Computed values

Q: What does DFT (PBEsol) give for Li substituting for Ru in CsCl-type RuSi (Pm-3m) (1 in 16)?
A: The substitution energy is 1.76 eV.

Task: estimate the MACE-MPA-0 (machine-learned potential) result for a manganese substitutional on vanadium (site 2 of 3) in tetragonal V$_{7}$Ir (I4/mmm) (1 in 28).
Answer: substitution energy -0.38 eV

Q: What does DFT (PBEsol) give for an aluminum substitutional on indium (4-fold site) in tetragonal In$_{3}$S$_{4}$ (I4$_{1}$/amd) (1 in 12)?
A: The substitution energy is -0.97 eV.

Task: estimate the DFT (r2SCAN) result for a phosphorus substitutional on selenium in tetragonal CuAl$_{2}$Se$_{4}$ (P$\bar{4}$2m) (1 in 16) (remark: doubtful: a reported test of magnetic order or of stability may not show what is said of it).
Answer: substitution energy 1.36 eV

Task: estimate the DFT (PBEsol) result for a niobium substitutional on tantalum (next to 2 Ta and 6 W) in orthorhombic Ta$_{3}$W$_{13}$ (Amm2) (1 in 6).
Answer: substitution energy 0.08 eV

Q: What does r²SCAN+D3(BJ) give for an arsenic substitutional on oxygen (site 1 of 2) in monoclinic tritin tetroxide (P2$_{1}$/c) (1 in 16)?
A: The substitution energy is 5.47 eV.

Task: estimate the GAM result for Cl substituting for Te (next to 1 Cd, 2 Hg and 1 Mg) in MgCd2HgTe4 (Pm) (1 in 16) (remark: doubtful).
Answer: substitution energy -0.90 eV

Q: What does r²SCAN+D3(BJ) give for an antimony substitutional on platinum (site 1 of 2) in trigonal TiPt$_{3}$Te$_{8}$ (P$\bar{3}$m1) (1 in 12)?
A: The substitution energy is 1.50 eV.

Q: What does N12 give for W substituting for Y in YB6 (Pm-3m) (1 in 4)?
A: The substitution energy is 5.21 eV.

Task: estimate the rSCAN result for a bismuth substitutional on tantalum (3-fold site) in hexagonal Ta$_{2}$NbN$_{3}$ (P$\bar{6}$) (1 in 12) (remark: doubtful: it includes the strain energy of another functional's geometry).
Answer: substitution energy 5.80 eV

Task: estimate the DFT-LDA result for a chromium substitutional on vanadium in Cr3Si-type V$_{3}$Au (1 in 24) (remark: doubtful: it includes the strain energy of another functional's geometry).
Answer: substitution energy 0.53 eV

Task: estimate the hybrid DFT (HSE06) result for Ge substituting for As in Cu9SbAs2S12 (I-42m) (1 in 4).
Answer: substitution energy -0.64 eV